Ni2AgSn in F-43m was studied in PET-OMat-S (machine-learned potential), where its cell volume per atom equals 15 Å^3/atom.

Within DFT-PBEsol, SrCdF4 in I4_1/a, tetragonal (in the SrZnF4 lattice) is found to have an average nearest-neighbor distance of 2.256 angstrom and a ⟨d⟩ from the Cd site to its 4 NNs of 2.220 angstrom.

ZnRhTe in F-43m (on the lattice of MnRhTe) was studied in SOGGA, where its elastic stiffness coefficient c44 equals 23.36 GPa, its Poisson's ratio (Voigt–Reuss–Hill average) equals 0.425, its vL (polycrystal) equals 4.311 km/s, its isotropic aggregate VS equals 1.552 km/s and its θD^el equals 199.2 K.

Within DFT (r2SCAN), Na4Cu2I5Cl in C2/m, monoclinic is found to have a calculated direct band gap of 2.238 eV.

Within DFT (r2SCAN), aluminum tantalate in P1, triclinic (remark: doubtful) is found to have an electron band mass of 2.00 m₀.

Within DFT-PBEsol, Ti2Mn2Ir2AlGe in P-4m2 is found to have a formation energy of -0.6 eV per atom.

Ag7In in Fm-3m, cubic was studied in hybrid DFT (HSE06), where its lowest Γ-point phonon frequency excluding acoustic modes (imaginary reported as negative) equals 65.46 cm-1.

Ta2WVTe8 in P3m1 was studied in rev-vdW-DF2, where its cell volume per atom equals 26 Å^3/atom.